| Formula | Symmetry | Case | Method | Remark | Result |
|---|---|---|---|---|---|
| cubic Sc3CaN | Pm-3m | - | SCAN | - | E_form -0.5 eV atom⁻¹ |
| tetragonal ordered AlAs0.5Sb0.5 | P-4m2 | - | PET-OMAD-S (machine-learned potential) | without LO-TO splitting | highest-frequency Γ mode without LO–TO splitting 349 cm-1 |
| rhombohedral ordered In0.2Ga0.8P0.2As0.8 | R3m | - | HSE06 | - | mean atomic volume 23 Å^3/atom |
| Sr4PbTe5 | I4/m | - | SevenNet-l3i5 (machine-learned potential) | - | mean atomic volume 38 Å^3/atom |
| monoclinic TiNbSiGe3 | C2 | - | r2SCAN | - | E_form -0.4 eV atom⁻¹ |
| WRh | Pmma | - | PBEsol | without LO-TO splitting | highest-frequency Γ mode without LO–TO splitting 224 cm-1 |
| triclinic ordered RhClI0.5Br1.5 | P1 | - | LDA | doubtful: it includes the strain energy of another functional's geometry | mixing enthalpy with respect to C2/m RhClI2 and C2/m RhClBr2 2.505 meV atom⁻¹ |
| ScInN2 | I41/amd | - | PET-OMAD-S+D3(BJ) (machine-learned potential) | - | elastic stiffness constant C44 133.8 GPa; Poisson's ratio (Voigt–Reuss–Hill average) 0.246; longitudinal sound velocity v_l (polycrystalline) 7.200 km s⁻¹; polycrystalline shear wave velocity 4.181 km s⁻¹; elastic Debye temperature θ_D 610.0 K |
| rhombohedral Sb2S2Te | R-3m | (0001) in-plane biaxial strain of +1.5% | optB86b-vdW | - | mean atomic volume 27 Å^3/atom |
| monoclinic CaOF | C2/m | - | PBEsol | without LO-TO splitting | highest-frequency Γ mode without LO–TO splitting 901 cm-1 |
| Ga4AlN4Sb | Imm2 | - | r2SCAN | - | E_form -0.4 eV atom⁻¹ |
| orthorhombic Au2EuSrP2 | Imm2 | - | PBEsol | - | density of states N(E) averaged over approximately E_F ± 0.4 eV 1.284 states/eV per atom; electron spin polarization in an energy window around E_F 87.66 %; maximum local spin moment 6.808 Bohr magnetons |
| monoclinic BiVO4 | - | - | HSE06 | - | computed E_g (direct) 3.490 eV |
| monoclinic Nb3W5 | Pm | - | LDA | doubtful: it includes the strain energy of another functional's geometry | E_form 0.1 eV atom⁻¹ |
| orthorhombic ordered BaRh2GeAs0.5P0.5 | Amm2 | - | BLYP | doubtful: it includes the strain energy of another functional's geometry | E_form -0.8 eV atom⁻¹ |
| Sn2As2Te5 | P-3m1 | -2% biaxial strain in the (0001) plane | rVV10 | - | mean atomic volume 31 Å^3/atom |
| In3Ga2P4Sb | R3m | +1.6% biaxial strain in the (0001) plane | N12 | - | E_strained − E_unstrained 5.063 meV atom⁻¹; average in-plane normal stress (+ tensile, − compressive) 2.093 GPa |
| TiPdAl | P63/mmc | -1% biaxial strain in the (0001) plane | PBEsol | - | density of states N(E) averaged over approximately E_F ± 0.2 eV 0.743 states/eV per atom; E_strained − E_unstrained 2.952 meV atom⁻¹; average in-plane normal stress (+ tensile, − compressive) -2.984 GPa |
| trigonal ordered LiBa0.5Sr0.5Sb | P-3m1 | - | N12 | without LO-TO splitting | highest-frequency Γ mode without LO–TO splitting 346 cm-1 |
| trigonal ordered In0.25Al0.75P0.75As0.25 | P3m1 | in the InGa3P3As lattice | HSE06 | - | computed band-gap energy 2.1 eV |
| tetragonal NiTiSi | P4/nmm | in the ZrNiSi lattice | r2SCAN | - | computed band-gap energy 0.0 eV |
| monoclinic SnPb2MgSeS3 | Pm | - | PBEsol | - | polycrystalline shear wave velocity 2.192 km s⁻¹; elastic Debye temperature θ_D 252.7 K |
| hexagonal CdHOBr | P6_3mc | (0001) in-plane biaxial strain of +3% | r2SCAN | - | out-of-plane strain normal to (0001) -3.921 % |
| monoclinic AgCsF5 | C2/m | - | HSE06 | - | density of states N(E) averaged over approximately E_F ± 0.2 eV 0.045 states/eV per atom |
| trigonal Al2B4As3Sb3 | P3m1 | in the Ga2B4As3Sb3 lattice | r2SCAN | - | mean nearest-neighbour distance 2.228 Å; ⟨d_NN⟩ (Al site, 4-fold coordination) 2.412 Å |
| tetragonal ordered Rh2NiAl0.5In2.5 | I4/mmm | in the Co4Ni2AlIn5 lattice | r2SCAN | - | computed band-gap energy 0.0 eV |
| orthorhombic HgAg2GeS2Te2 | Fmm2 | in the Ag2HgSnS2Te2 lattice | r2SCAN | - | density of states N(E) averaged over approximately E_F ± 0.2 eV 0.064 states/eV per atom |
| cubic Zn4MoTi | F-43m | - | SevenNet-0 (machine-learned potential) | - | G_H 44.76 GPa; isotropic Young's modulus in the Voigt–Reuss–Hill (VRH) scheme 120.5 GPa; elastic stiffness constant C11 183.6 GPa; elastic stiffness constant C12 103.9 GPa; elastic stiffness constant C44 48.34 GPa; Poisson's ratio (Voigt–Reuss–Hill average) 0.346 |
| rhombohedral CdPbSe2 | R3m | in the PbHgSe2 lattice | GLLB-SC | - | computed band-gap energy 2.1 eV |
| monoclinic Pt3Rh6Mo2Cr | C2/m | - | PBEsol | - | net spin moment 0.2 μB/atom |
| cubic AlNiFeTi | F-43m | (001) in-plane biaxial strain of +4.5% | mBEEF | - | density of states N(E) averaged over approximately E_F ± 0.2 eV 0.378 states/eV per atom; average band velocity magnitude at E_F 3.389 10⁵ m/s; electron spin polarization in an energy window around E_F 74.31 %; maximum local spin moment 1.218 Bohr magnetons; E_strained − E_unstrained 38.11 meV atom⁻¹; average in-plane normal stress (+ tensile, − compressive) 11.00 GPa |
| tetragonal Ca2PoTe | P4/mmm | - | PBEsol | - | mean atomic volume 32 Å^3/atom |